{"formula": "orthorhombic La3Mn2N5", "sg": "Immm", "case": "(100) surface plane, 5.4 Å thick", "xc": "PET-OMat-S (machine-learned potential)", "remark": "not the ground state; doubtful: the cell's symmetry or starting geometry may have kept it from a lower structure", "surface energy γ [J/m2]": 1.5}
{"formula": "CsSrSbBr6", "sg": "P312", "case": "(11-20) surface, 3.8 Å film", "xc": "r2SCAN", "surface energy γ [J/m2]": 0.2}